| compound | symmetry | case | theory | remark | result |
|---|---|---|---|---|---|
| Au2CuSn3 | P63/mmc, #194 | - | rev-vdW-DF2 | doubtful: it includes the strain energy of another functional's geometry | ΔEf -0.07 eV/atom |
| AlBP2 | R3m, #160 | - | PBEsol | - | unit-cell parameter a 3.505 Å; c-axis lattice parameter 17.86 Å; density 2.615 g/cm³; mean NN distance 2.076 Å |
| Hf2Zr4CB5 | P3m1 | - | rSCAN | - | density of states within about 0.4 eV of the Fermi energy 0.480 states/eV per atom |
| CoCu | P-6m2, #187 | +1.5% biaxial strain in the (10-10) plane | MACE-MPA-0 (machine-learned potential) | - | E_strain 3.563 meV/atom; mean in-plane stress σ∥ (positive = tensile) 3.257 GPa |